First-principles data

Compound	Space group	Method	Formation energy per atom [eV/atom]
NaSn3	I4132	r2SCAN	0.0
triclinic AuScF6	P-1	r2SCAN+rVV10	-2.7